DFT results

r2SCAN meta-GGA predicts that Tl₃CuZn₂F₉ (space group #12) has a Cu atomic magnetic moment μ(Cu) of 0.77 μ_B. r2SCAN shifted to the HSE06 gap gives Ra₂GdAg₅S₆ (space group #12) a calculated onset energy in excess of the band gap Eg of 0.25 eV, an absorption threshold for vertical transitions at α = 10 μm⁻¹ of 3.19 eV, a 589 nm absorption coefficient due to k-conserving transitions of 0.00 per μm and a maximum theoretical PV efficiency for a 0.5-micrometer-thick absorber (direct absorption only) of 12.4 %. r2SCAN meta-GGA gives TiNbZn₄ (space group #47) a Drude plasma energy ħΩ_p of 2.92 eV, a r.m.s. Fermi speed of 3.12 ×10⁵ m/s, a figure of merit ρ0λ of 18.8 ×10⁻¹⁶ Ω m², a minimum unscreened plasma frequency of 2.17 eV, a plasma frequency along the direction where it is highest of 3.97 eV and a resistivity scaling figure of merit ρλ for the best axis of 10.9 ×10⁻¹⁶ Ω m². r2SCAN meta-GGA gives ScZrNiSi₂ (space group #12) (remark: metallic, and in good metals electrons carry most of the heat) a bulk/shear modulus ratio of 1.67, a longitudinal sound velocity of 7.06 km s⁻¹, a transverse speed of sound of 4.07 km s⁻¹, a mean acoustic wave velocity of 4.52 km s⁻¹, a TD of 535 K and a minimum phonon thermal conductivity of 1.3 W/m-K. HSE06 hybrid DFT gives Sr₂CoOsO₆ (space group #2) a calculated direct band gap of 1.22 eV. r2SCAN+rVV10 predicts that TaSe₃ (space group #59) has a ρλ along the worst axis of 320 ×10⁻¹⁶ Ω m². r2SCAN+U+rVV10 predicts that MnF₅ (space group #57) has a volume per atom of 12.5 Å³ per atom. HSE06 hybrid DFT predicts that CuFeO(PO₄) (space group #62) has a calculated band gap of 3.43 eV. r2SCAN meta-GGA predicts that Ti₁₂PtAl₃ (space group #123) (remark: metallic, and in good metals electrons carry most of the heat) has a bulk/shear modulus ratio of 2.39, a longitudinal sound velocity of 5.80 km s⁻¹, a transverse speed of sound of 3.00 km s⁻¹, a mean acoustic wave velocity of 3.36 km s⁻¹, a TD of 394 K and a minimum phonon thermal conductivity of 1.0 W/m-K. r2SCAN meta-GGA gives Ni₁₄RhAu (space group #38) a Rh atomic magnetic moment μ(Rh) of 0.65 μ_B and an Au atomic magnetic moment μ(Au) of 0.11 μ_B. r2SCAN+rVV10 predicts that Pb₃Te₂I₂ (space group #12) has an electron effective mass along the b axis of 0.18 m₀, an effective mass of electrons at an angle of 12° to the normal of the (100) plane of 0.30 m₀ and an electron effective mass me* at 12° from c of 1.0 m₀. r2SCAN meta-GGA predicts that Pd₃Sn₂P (space group #36) has a bandgap calculated with spin–orbit coupling (SOC) of 0.00 eV.